{"formula": "Cs2GeSb2", "sg": "C2/c", "case": "lead substituting for germanium, 1 in 6", "xc": "PET-OMat-S (machine-learned potential)", "substitution energy [eV]": 0.3}
{"formula": "ZrPd6Bi", "sg": "P4/mmm", "case": "cadmium substituting for bismuth, 1 in 4", "xc": "DFT (r2SCAN)", "substitution energy [eV]": -1.2}
{"formula": "Ta3In", "sg": "Pm-3n", "case": "cadmium substituting for indium, 1 in 8", "xc": "SG4", "substitution energy [eV]": 0.7}
{"formula": "yttrium hexaboride", "sg": "Pm-3m", "case": "lead substituting for yttrium, 1 in 8", "xc": "SevenNet-l3i5 (machine-learned potential)", "substitution energy [eV]": 4.2}
{"formula": "N5S5Cl", "sg": "C2/c", "case": "phosphorus substituting for nitrogen (site 1 of 3), 1 in 20", "xc": "r2SCAN+D3(BJ)-ATM", "substitution energy [eV]": -0.1}
{"formula": "Pd2BiTe3", "sg": "P-3m1", "case": "molybdenum substituting for bismuth, 1 in 6", "xc": "DFT (PBEsol)", "substitution energy [eV]": 3.1}
{"formula": "Sr3Pd7Si2", "sg": "C2/m", "case": "gallium substituting for silicon, 1 in 6", "xc": "DFT (r2SCAN)", "substitution energy [eV]": 0.1}
{"formula": "ordered Ge0.6Si0.4", "sg": "I-4m2", "case": "aluminum substituting for silicon (site 1 of 2), 1 in 20", "xc": "r2SCAN+SOC", "remark": "doubtful: it includes the strain energy of another functional's geometry", "substitution energy [eV]": 0.4}
{"formula": "NiZrGeAs", "sg": "P4/nmm", "case": "cobalt substituting for nickel, 1 in 8", "xc": "DFT (r2SCAN)", "substitution energy [eV]": 0.0}
{"formula": "BaSc2O4", "sg": "I41/amd", "case": "Pb substituting for Sc, 1 in 8", "xc": "DFT (LDA)", "remark": "doubtful: it includes the strain energy of another functional's geometry", "substitution energy [eV]": 6.9}
{"formula": "Ag2ZnAlF7 weberite", "case": "cadmium substituting for silver (8-fold site), 1 in 8", "xc": "vdW-DF-C09", "remark": "doubtful: it includes the strain energy of another functional's geometry", "substitution energy [eV]": -0.7}
{"formula": "Zr2MnIr2CuAl2", "sg": "P-4m2", "case": "Pt substituting for Ir (site 1 of 2), 1 in 8", "xc": "DFT (r2SCAN)", "substitution energy [eV]": -0.1}
{"formula": "L12 Pt3Al", "case": "sodium substituting for aluminum, 1 in 8", "xc": "AM05", "remark": "doubtful: it includes the strain energy of another functional's geometry", "substitution energy [eV]": 2.9}
{"formula": "SrNiCuGa", "sg": "R3m", "case": "zinc substituting for copper, 1 in 8", "xc": "vdW-DF-cx", "remark": "doubtful: it includes the strain energy of another functional's geometry", "substitution energy [eV]": -0.2}
{"formula": "HfCoSi", "sg": "Pnma", "case": "tungsten substituting for hafnium, 1 in 8", "xc": "r2SCAN+SOC", "remark": "doubtful: it includes the strain energy of another functional's geometry", "substitution energy [eV]": 1.3}
{"formula": "ScGaAlN3", "sg": "P63mc", "case": "oxygen substituting for nitrogen (next to 3 Al and 1 Sc), 1 in 18", "xc": "hybrid DFT (HSE06)", "remark": "doubtful: it includes the strain energy of another functional's geometry", "substitution energy [eV]": -0.8}
{"formula": "TiMoS3Te", "sg": "P3m1", "case": "Bi substituting for Mo (next to 6 S), 1 in 6", "xc": "r2SCAN+D3(BJ)", "substitution energy [eV]": 3.7}
{"formula": "NbMo7", "sg": "R-3m", "case": "tantalum substituting for niobium, 1 in 4", "xc": "r2SCAN+SOC", "remark": "doubtful: it includes the strain energy of another functional's geometry", "substitution energy [eV]": -0.1}
{"formula": "wolframite-type magnesium tungstate", "case": "lutetium substituting for tungsten, 1 in 8", "xc": "DFT (PBEsol)", "remark": "doubtful: two programs disagree under PBEsol", "substitution energy [eV]": 4.6}
{"formula": "TiWCo4", "sg": "P-6m2", "case": "hafnium substituting for titanium, 1 in 6", "xc": "DFT (r2SCAN)", "substitution energy [eV]": 0.0}
{"formula": "Mg2IrAl3", "sg": "R-3m", "case": "Ag substituting for Ir, 1 in 8", "xc": "DFT (r2SCAN)", "substitution energy [eV]": 2.3}
{"formula": "zinc blende boron nitride", "case": "gallium substituting for boron, 1 in 27", "xc": "MACE-MPA-0 (machine-learned potential)", "substitution energy [eV]": 4.6}
{"formula": "rhenium triiodide", "sg": "P21/m", "case": "sulfur substituting for iodine (site 3 of 6), 1 in 18", "xc": "rVV10", "substitution energy [eV]": 0.6}
{"formula": "Ag3In", "sg": "C2/m", "case": "Ge substituting for In, 1 in 8", "xc": "DFT (LDA)", "remark": "doubtful: it includes the strain energy of another functional's geometry", "substitution energy [eV]": 0.7}